AgAuSe₂ (P2₁/c) by r2SCAN -> shortest Au–Se bond length 2.51 Å, shortest Ag–Se bond length 2.55 Å
C₅H₉NO₂ (P2₁2₁2₁) by r2SCAN+rVV10 shifted to the HSE06 gap -> real part of the refractive index for E ∥ a at 589 nm 1.61, b-axis refractive index at 589 nm 1.66, n_c(589 nm) 1.58
RbUOsO₆ (Imma) by HSE06 -> theoretical E_g 1.66 eV
Ca₅Sn₂N₆ (C2/m) by r2SCAN -> elastic constant C44 28.0 GPa, elastic constant C55 40.5 GPa, elastic constant C66 30.3 GPa, elastic constant C15 13.6 GPa, elastic constant C25 -8.4 GPa, elastic constant C35 11.0 GPa
MgP8N14 (Cmcm) by r2SCAN -> electron effective mass along [001] 0.37 m_0, effective electron mass in the b direction 1.1 m_0, conduction-band effective mass along a 1.2 m_0
La4ZnSe3 (I4/mmm) by r2SCAN+rVV10 -> average La Bader charge 1.48 e, average Zn Bader charge -1.49 e, average Se Bader charge -1.48 e
SrSbF₅ (Pbcm) by GW (G₀W₀@r2SCAN) -> theoretical minimum direct band gap 8.37 eV, quasiparticle weight at the valence band maximum 0.82, QP weight at the CBM 0.87, theoretical SOC-corrected band gap 8.05 eV, theoretical smallest direct gap including spin–orbit coupling (SOC) 8.32 eV
hcp Gd by r2SCAN -> gadolinium site moment 7.59 μB; vs observed: ordered moment = 6.44 μB (single crystal, for Gd, local 4f moment by spin density integration, below saturation at unstated measurement temperature, excludes conduction electron polarization, polarized neutron diffraction)
CuNiCoS₄ (Imma) by r2SCAN -> plasma energy ħω_p 1.52 eV, rms band velocity at the Fermi level 2.07 ×10⁵ m/s, figure of merit ρ_0λ 46.7 ×10⁻¹⁶ Ω m², smallest principal plasma frequency 1.46 eV, ħω_p (max) 1.59 eV, ρλ along the most favorable axis 44.0 ×10⁻¹⁶ Ω m²
LaNi3Au2 (P6/mmm) by r2SCAN -> electron occupation of the 5d subshell per lanthanum atom 2.3, centroid of the occupied La 5d PDOS (E_F = 0) -3.17 eV, electron occupation of the 4f subshell per lanthanum atom 0.2, centroid of the occupied La 4f PDOS (E_F = 0) -2.28 eV, electron occupation of the 3d subshell per nickel atom 8.9, centroid of the occupied Ni 3d PDOS (E_F = 0) -1.30 eV
BaSb₂F₁₂ (P-1) by r2SCAN+rVV10 -> Sb quadrupolar coupling magnitude 38.3 MHz, max. NQR freq. (Sb) 10.4 MHz
CuGeO₃ (C2/m) by r2SCAN+rVV10 shifted to the HSE06 gap -> index of refraction at 589 nm along a principal axis tilted 28° from a 1.84, index of refraction at 589 nm for light polarized 40° from the c-axis 1.95, b-axis refractive index at 589 nm 2.05
ScMg2Zr2 (I4/mmm) by r2SCAN -> average Sc Bader charge 1.08 e, average Mg Bader charge 0.73 e, average Zr Bader charge -1.27 e
AgPbPuO₅ (C2/c) by r2SCAN -> E_form -1.68 eV/atom
BaOsH9 (P63/mmc) by r2SCAN -> main component V_zz of the EFG tensor at Ba -7.24 ×10²¹ V/m², electric field gradient asymmetry η at the barium nucleus 0.00, Ba quadrupolar coupling magnitude 41.3 MHz, max. NQR freq. (Ba) 20.7 MHz
Hf2RhGe2 (P4/mbm) by r2SCAN -> average volume per atom 17.1 Å³ per atom